Calculated properties

[harmonic transition-state theory on RPBE//rev-vdW-DF2] the reaction N(CH3)3* + O* → CH3N(CH2)CH3* + OH* on Ru(0001): log10 of the forward rate coefficient in s⁻¹ per surface site at 200 °C, for unit coverages of the reactants = -4.0, log10 of the forward rate coefficient in s⁻¹ per surface site at 300 °C, for unit coverages of the reactants = -1.1, log10 of the forward rate coefficient in s⁻¹ per surface site at 400 °C, for unit coverages of the reactants = 0.9, base-10 logarithm of the per-site reverse rate constant in s⁻¹ at 300 °C and unit coverages = 2.9